| Crystal | Symmetry | Case | Method | Change in volume [%] |
|---|---|---|---|---|
| trigonal Fe2NbBa3S9 | P-3m1 | at 1 GPa | r²SCAN | -1.456 |
| tetragonal Bi3S3O2 | I4/mmm | at 1 GPa | HSE06+D3 | -1.398 |